Calculations on an O atom (bonded to 2 In and 1 Ga; 3.35 Å from the defect) at interstitial H (charge -1; as a hydroxyl; nearest metals Zn at 2.6 Å, Ga at 2.7 Å, In at 2.7 Å, Zn at 2.8 Å and Ga at 2.8 Å) in amorphous InGaZnO4 with HSE06 on r2SCAN geometries (remark: such values missed their lab check; a learned potential made the glass; metals trap two of the electrons, and in HSE06 such forms are almost never as stable as charge +1) yield a ¹⁷O quadrupole coupling constant (C_Q) of 5.06 MHz.